DFT results

Crystal  Space group  System  Functional  Result
Hg5Se2Te3  R3m  +3% biaxial strain in the (001) plane, other dimensions held  PBE  E_strain 15.19 meV per atom; avg. in-plane stress (+ = tension) 2.198 GPa
FeNbO2Se2  P2/m  spins ferromagnetic  rev-vdW-DF2  net spin moment 0.51 μB/atom